Mo6 Nb1 W1 [P4/mmm]
functional: r²SCAN
avg. Bader charge (Nb): 0.68 e
avg. Bader charge (W): -0.19 e
avg. Bader charge (Mo): -0.08 e

Ca1 Mg4 Pd15 [P4/mmm]
functional: r²SCAN
avg. Bader charge (Ca): 1.33 e
avg. Bader charge (Mg): 1.62 e
avg. Bader charge (Pd): -0.52 e

KCdFe2Br8 [C2/m]
functional: r2SCAN+U+rVV10
avg. Bader charge (K): 0.88 e
avg. Bader charge (Cd): 1.10 e
avg. Bader charge (Fe): 1.33 e
avg. Bader charge (Br): -0.58 e

Y12Co6Pt [Im-3]
functional: r²SCAN
avg. Bader charge (Y): 1.24 e
avg. Bader charge (Co): -1.79 e
avg. Bader charge (Pt): -2.77 e

Ce3ScO4Br4 [Amm2]
functional: r2SCAN+rVV10
avg. Bader charge (Ce): 2.06 e
avg. Bader charge (Sc): 2.07 e
avg. Bader charge (O): -1.33 e
avg. Bader charge (Br): -0.74 e

Au2 Ba3 In3 [Cmcm]
functional: r²SCAN
avg. Bader charge (Ba): 1.20 e
avg. Bader charge (Au): -1.25 e
avg. Bader charge (In): -0.36 e

La1 N3 O9 [P2<sub>1</sub>/c]
functional: r2SCAN+rVV10
avg. Bader charge (La): 2.30 e
avg. Bader charge (N): 0.90 e
avg. Bader charge (O): -0.56 e

Ni1 Pt7 Rh4 [P-3m1]
functional: r²SCAN
avg. Bader charge (Ni): 0.43 e
avg. Bader charge (Rh): 0.16 e
avg. Bader charge (Pt): -0.15 e

Al1 Ni12 V3 [P4/mmm]
functional: r²SCAN
avg. Bader charge (V): 1.15 e
avg. Bader charge (Ni): -0.45 e
avg. Bader charge (Al): 2.01 e

Co4 Ga1 Y1 [P6/mmm]
functional: r²SCAN
avg. Bader charge (Y): 1.68 e
avg. Bader charge (Co): -0.36 e
avg. Bader charge (Ga): -0.25 e

K3 Sr2 Te6 U1 [C2/m]
functional: r2SCAN+rVV10
avg. Bader charge (K): 0.80 e
avg. Bader charge (Sr): 1.47 e
avg. Bader charge (U): 1.82 e
avg. Bader charge (Te): -1.19 e

Be2 K2 O5 Rb4 [C2/m]
functional: r²SCAN
avg. Bader charge (Rb): 0.80 e
avg. Bader charge (K): 0.80 e
avg. Bader charge (Be): 1.73 e
avg. Bader charge (O): -1.65 e